{"formula": "Sn2SbAs3", "sg": "P-3m1", "xc": "r²SCAN+rVV10, from the Fermi surface", "average unscreened plasma frequency [eV]": 8.30}
{"formula": "intermetallic KAu8Ga14", "sg": "P-3m1", "xc": "r²SCAN+rVV10, from the Fermi surface", "average unscreened plasma frequency [eV]": 4.94}
{"formula": "CoGe2", "sg": "Fm-3m", "xc": "r²SCAN, from the Fermi surface", "average unscreened plasma frequency [eV]": 5.73}
{"formula": "Zr2AlN MAX phase", "xc": "r²SCAN, from the Fermi surface", "average unscreened plasma frequency [eV]": 4.11}
{"formula": "intermetallic Ti4Os3", "sg": "I4/mmm", "xc": "r²SCAN, from the Fermi surface", "average unscreened plasma frequency [eV]": 3.57}
{"formula": "TaW", "sg": "Imma", "xc": "r²SCAN, from the Fermi surface", "average unscreened plasma frequency [eV]": 6.53}
{"formula": "BC", "sg": "Fm-3m", "xc": "r²SCAN, from the Fermi surface", "average unscreened plasma frequency [eV]": 13.56}
{"formula": "intermetallic MgSn3", "sg": "Pm-3m", "xc": "r²SCAN, from the Fermi surface", "average unscreened plasma frequency [eV]": 7.28}
{"formula": "Lu2Sc4SiS5", "sg": "C2/m", "xc": "r²SCAN, from the Fermi surface", "average unscreened plasma frequency [eV]": 4.59}
{"formula": "Bi4Se2S", "sg": "R-3m", "xc": "r²SCAN+rVV10, from the Fermi surface", "average unscreened plasma frequency [eV]": 1.12}
{"formula": "erbium gallium silicide Er7Ga2Si6", "sg": "Immm", "xc": "r²SCAN+rVV10, from the Fermi surface", "average unscreened plasma frequency [eV]": 3.18}
{"formula": "KTa2RuTe3", "sg": "Pm", "xc": "r²SCAN, from the Fermi surface", "average unscreened plasma frequency [eV]": 0.72}
{"formula": "lanthanum niobium oxide LaNb3O8", "sg": "Pmma", "xc": "r²SCAN, from the Fermi surface", "average unscreened plasma frequency [eV]": 2.11}
{"formula": "zirconium selenide Zr2Se3", "sg": "R-3", "xc": "r²SCAN+rVV10, from the Fermi surface", "average unscreened plasma frequency [eV]": 2.79}
{"formula": "AgGa3", "sg": "R-3m", "xc": "r²SCAN, from the Fermi surface", "average unscreened plasma frequency [eV]": 8.59}
{"formula": "intermetallic GaAl4", "sg": "R-3m", "xc": "r²SCAN, from the Fermi surface", "average unscreened plasma frequency [eV]": 11.26}